Calculated properties

crystal & space group & case & theory & remark & result \\
\hline
clean (110)-oriented GaAs surface & - & surface As atom (bonded to 3 Ga, and to F of the adsorbate; 0.4 Å below the adsorbate-free surface's top heavy atom) beside reacted XeF2 (split into Xe (with no bond to the surface), F (on Ga) and F (on As)), at a coverage of 0.74/nm² & PBEsol ΔSCF on r²SCAN+rVV10 geometries & its lab check passed, but had no case like this; other products may be lower & As 3d5/2 BE shift from the substrate signal 1.18 eV \\
α-cristobalite SiO2(101) with 4.9 single silanols per nm² & - & band of the antisymmetric deformation of CH3 bonded to Si (6 modes per cell) at the reacting site before the step O-SiMe3* + SiH2Cl2 → O-SiH2Cl* + SiMe3Cl (earlier: SiMe3(NMe2) binds at O-H and loses NMe2 as HNMe2), 1.6 nm² cell & r²SCAN+rVV10 & not checked against measurements & per-cell infrared absorption intensity for light polarized normal to the surface 8.4 km/mol \\
m-hafnia & - & Sn on the Hf site, q = -2 & PBEsol (partly with r²SCAN force constants) + T-matrix & not checked against measurements; the defect's scattering is probably a little low; a charged defect's resonance can depend on the cell's size; the host's anharmonic force constants fit less well than usual & lowest resonance frequency in phonon scattering from the phase shifts, including broad resonances 5.1 THz \\
planar-constrained layered hexagonal phase of AlN with 2.08% of the cations replaced by Ca and 2.08% of the anions by O & - & unstressed, disorder represented by a single Al$_{47}$CaN$_{47}$O quasirandom cell & DFT (LDA) & not checked against measurements & a lattice parameter 3.286 angstrom; c lattice parameter 4.127 angstrom \\
Si diffusion along the Rh(111)/N-terminated TiN(111) coincidence interface & - & 16:13 supercell match, relative rotation 13.9°, with the strain (-0.4% and -0.4%) applied to TiN & DFT-r2SCAN & this method missed its lab check; an idealized interface & E$_{segr}$ vs the solute in its ground-state site in bulk Rh (<0 = bound) -0.26 eV \\
reaction MoHCp(CO)3* → MoH(CO)3* + (Cp)* on Mo(110) precovered with 9.1 NH per nm² & - & periodic surface cell of 1.75 square nanometres & harmonic transition-state theory on r²SCAN+rVV10//rev-vdW-DF2 & the same calculation in rev-vdW-DF2 missed its lab check on clean surfaces' barriers; an adsorbed state may be short-lived; it may split as it lands; the layer has a lower arrangement that the search missed; the barrier may be far too high, as the path may not begin at the reactant's lowest pose; only an estimate, as no saddle converged; may be too fast, as any rise to the separated fragments isn't counted & log10 k$_{fwd}$ (s⁻¹) at 200 °C -18.5; log10 k$_{fwd}$ (s⁻¹) at 300 °C -12.7; log10 k$_{fwd}$ (s⁻¹) at 400 °C -8.5 \\
gaseous InMe2(hfac) & - & name: (hexafluoroacetylacetonato)dimethylindium & binary-encounter-Bethe (BEB) theory on G0W0 levels//ωB97X-D3(BJ) & not checked against measurements & electron-impact total ionization cross section (TICS) at 70 eV 27.4 Å²; electron-impact total ionization cross section (TICS) at 100 eV 28.3 Å²; electron-impact total ionization cross section (TICS) at 200 eV 24.7 Å²; electron-impact total ionization cross section (TICS) at 500 eV 15.7 Å²; electron-impact total ionization cross section (TICS) at 1000 eV 9.87 Å² \\
a 4-atom Re cluster on bare θ-TaN(0001), ending in Ta & - & unreacted with the surface & RPBE & the same calculation in r2SCAN+rVV10 missed its lab check & heaped or upright form energy, taken relative to the flat-lying form 2.09 eV \\
wurtzite zinc(II) oxide & - & Ga on the Zn site next to N on the O site, spin-1/2 center with charge +1, near-Cs symmetry & DD-PBE0 on HSE06 geometries & - & total net spin on gallium atoms 0.00 electrons; total net spin on nitrogen atoms 0.70 electrons; total net spin on oxygen atoms 0.20 electrons; total net spin on zinc atoms 0.10 electrons \\
amorphous InGaZnO$_{4}$ surface model (OH coverage = 6.9 nm⁻²) & - & gain peak (mostly the O-H stretch of hydrogen-bonded OH bonded to Ga and In) in the infrared difference spectrum (after less before, reacting groups only, field normal to the surface, 20 cm-1 line width) of the step O-GaMe2* + H2O → O-GaMe(OH)* + CH4 (earlier: GaMe3 binds at O-H and loses Me as CH4), slab model with a cell area of 1.2 nm² & r²SCAN+rVV10 & not checked against measurements; one small patch, and a learned potential made the glass; the product may have lower forms & height-matched single-line IR intensity gained per simulation cell 5.3 km/mol \\
HfZrO4 & Pc & Ga on Hf's site next to N on O's site, an ordered alloy, in its lowest form at each charge & DFT-HSE06 & not checked against measurements & relaxation volume at charge +1, Fermi level at the top of the valence band 3.5 Å3; ΔV$_{rel}$ (q = +1, E$_{F}$ = E$_{C}$) 5.3 Å3 \\
a-InGaO (In:Ga = 2:1) & - & O atom (bonded to 1 In and 2 Ga; 3.93 Å from the defect) at an O vacancy holding two H (charge +2; as one H on metal and a hydroxyl; the missing O was bonded to 2 In and 1 Ga; nearest metals Ga at 1.9 Å, In at 2.2 Å, In at 2.2 Å, In at 3.4 Å and In at 3.7 Å) & DFT-r2SCAN & not checked against measurements; a learned potential made the glass; without the cell's charged background, about 0.2 eV higher per unit of positive charge; with the core hole its sign may differ & initial-state O 1s core-level binding energy shift relative to the O average in the defect-free film -0.12 eV; change in the atom's initial-state O 1s binding energy on introducing the defect 0.16 eV \\
the reaction CH3OH* → CH3* + OH* on Ru(0001) precovered with 2.0 CH2CHCHCH2 per nm² & - & 1.02 nm² cell & rev-vdW-DF2 & not checked against measurements & ΔE$_{rxn}$ (species adsorbed separately) -0.84 eV \\
initially bare Cu2O(111), after adsorbing 4.8 HBr per nm² & - & removal of one surface atom as H2O(g), 1.24 nm² cell & HSE06//r²SCAN+rVV10 & not checked against measurements; a rebuilt layer, which a real surface needn't reach; an upper bound & E$_{removal}$ (easiest site found, any ligands from the surface) 0.46 eV \\
a-GaZnO (Ga:Zn = 2:1) & - & O atom (bonded to 3 Ga; 2.97 Å from the defect) at an O vacancy holding one H (charge -1; as H on metal; the missing O was bonded to 2 Ga and 1 Zn; nearest metals Ga at 1.8 Å, Ga at 1.9 Å, Ga at 3.1 Å, Ga at 3.1 Å and Zn at 3.3 Å) & DFT-r2SCAN & not checked against measurements; a learned potential made the glass; metals trap two of the electrons; without the cell's charged background, about 0.2 eV higher per unit of positive charge; with the core hole its sign may differ & initial-state O 1s core-level binding energy shift relative to the O average in the defect-free film 0.10 eV; change in the atom's initial-state O 1s binding energy on introducing the defect 0.12 eV \\
surface reaction Al(CH$_{3}$)$_{3}$* → Al(CH$_{3}$)$_{2}$* + CH$_{3}$* on NiAl(110) (Al/Ni termination) precovered with 1.2 iPr-dad/nm² & - & 1.64 nm² cell, iPr-dad: 1,4-diisopropyl-1,4-diazabutadiene & harmonic transition-state theory on RPBE//rev-vdW-DF2 & the reactant is unbound in this method, so this means little & log10 k$_{fwd}$ (s⁻¹) at 200 °C 10.1; log10 k$_{fwd}$ (s⁻¹) at 300 °C 10.5; log10 k$_{fwd}$ (s⁻¹) at 400 °C 10.8 \\